Computed values

When Ge4SSe2Te (C2/m) is calculated with r2SCAN, the mean distance d_avg of the 6 nearest atoms from the Ge site is 2.833 Å.

When GeSnSTe (C2/m) is calculated with r2SCAN, the mean distance d_avg of the 6 nearest atoms from the Ge site is 2.874 Å.